Compound, Space group, System, Functional, Remark, Result
Pt2Se3Te, C2/m, -, rVV10, -, mean density of states in a window of roughly ±0.4 eV centred on EF 0.339 states/eV per atom
CdZnSeTe, P1, "V_Zn^{×} (site 1 of 4), relative to the pure elements, supercell of 32 atoms", PET-OMAD-S (machine-learned potential), -, defect formation energy 2.08 eV
Pd2Se3, Cmcm, "sheet, 1 layer", HSE06+D3, -, ionisation energy 5.51 eV
W-Rh-Pt compound WRhPt, Imm2, -, vdW-DF3-opt1, doubtful: it includes the strain energy of another functional's geometry, ΔEf -0.33 eV/atom
Hf2TiPt9, P4/mmm, "neutral Pt vacancy (site 3 of 4), 24-atom cell", hybrid DFT (HSE06), -, mean density of states in a window of roughly ±0.4 eV centred on EF 0.256 states/eV per atom
Mg2Pt3Si, R-3m, -, DFT (r2SCAN), "doubtful: the average over energy may be far from the value at the Fermi level itself, and can even change the other way", mean density of states in a window of roughly ±0.4 eV centred on EF 0.246 states/eV per atom
LiTl2TiCl6, -, "(10-10) film, about 12 Å thick (on the ordered crystal's own axes), with I for the outermost Cl", DFT (r2SCAN), -, magnetization M 0.10 Bohr magnetons per atom
La-Ta-Fe compound LaTa2Fe3, P4/mmm, "(110) facet, film 6.4 angstroms in thickness", hybrid DFT (HSE06), -, mean density of states in a window of roughly ±0.2 eV centred on EF 0.490 states/eV per atom; spin polarisation near the Fermi level 16.10 %; maximum local spin moment 2.961 Bohr magnetons
La-Cu-In compound LaCu10In, Pmmm, "V_Cu^{×} (site 5 of 5), relative to the pure elements, supercell of 24 atoms", DFT (PBEsol), -, defect formation energy 1.15 eV
Mg2ScZn, P4mm, "neutral Zn-on-Mg antisite (12-fold site), 32-atom cell, from the pure elements", MS-PBEl, doubtful: it includes the strain energy of another functional's geometry, defect formation energy -0.21 eV
silver tin indium selenide (AgSnInSe3), Cmcm, "Ge_Sn, substituted fraction x = 1/6", DD-r²SCANH, -, computed largest energy gap near the Fermi level 1.241 eV; computed energy gap between occupied and unoccupied states 1.241 eV
high-temperature BaSiO3, -, "Lu_Ba, 12.5% Lu-doped", DFT (PBEsol), -, computed largest energy gap near the Fermi level 4.097 eV; computed energy gap between occupied and unoccupied states 0.000 eV
Mn-Co-Ga compound MnCo2Ga8, Cmmm, -, PBEsol+DMFT, -, largest screened d-shell local moment in the paramagnetic phase 0.828 Bohr magnetons; largest instantaneous d-shell magnetic moment 2.092 Bohr magnetons; quasiparticle mass renormalisation 1.457
titanium sulfide (TiS2), I41/amd, "Sn_Ti, substituted fraction x = 1/8", AM05, -, computed energy gap between occupied and unoccupied states 0.000 eV
Cd2Ge2PBi2As, C2, -, DFT (r2SCAN), doubtful: it includes the strain energy of another functional's geometry, alloy formation enthalpy from the C2 parent compounds Cd2Ge2PAs3 and Cd2Ge2PBi3 37.81 meV per atom
Mn-Al compound MnAl6, Cmcm, "As_Mn, substituted fraction x = 1/4", r²SCAN+rVV10, -, substitution energy 2.41 eV
Ti4MoC4, I4/m, "(001) surface, 8.6 Å film", hybrid DFT (HSE06), -, work function 3.99 eV
zirconium germanide (Zr5Ge3), Fmmm, -, hybrid DFT (HSE06), -, mean density of states in a window of roughly ±0.4 eV centred on EF 0.689 states/eV per atom
CsHSe, P21/m, "(010) facet, film 11.1 angstroms in thickness", MACE-MPA-0 (machine-learned potential), -, surface energy 0.17 J/m2
zirconium manganese antimonide (Zr10MnSb5), C2, "V_Zr^{×} (15-fold site), relative to the pure elements, supercell of 32 atoms", hybrid DFT (HSE06), doubtful: it includes the strain energy of another functional's geometry, defect formation energy 2.44 eV
VB2F8, C2/m, "B_i^{×}, 33-atom supercell", LDA+U, -, net μ_spin per cell 10 Bohr magnetons; maximum local spin moment 2.922 Bohr magnetons
Ni-Cu-Al compound NiCu2Al2, -, "(0001) surface slab, thickness ≈ 10 Å, indices referred to the ordered cell, Mg substituted for the outermost Al", HSE12s, -, mean density of states in a window of roughly ±0.2 eV centred on EF 0.295 states/eV per atom; spin polarisation near the Fermi level -5.34 %
manganese iron tin fluoride (MnFeSnF6), C2, -, DFT-LDA, -, magnetization M 1.00 Bohr magnetons per atom
Co3Pd4Ni, P-6m2, -, EAM (force field), -, Voigt–Reuss–Hill shear modulus 55.45 GPa; modulus of elasticity (Hill average) 150.5 GPa; C11 269.2 GPa; C12 157.3 GPa; C13 116.7 GPa; C33 262.1 GPa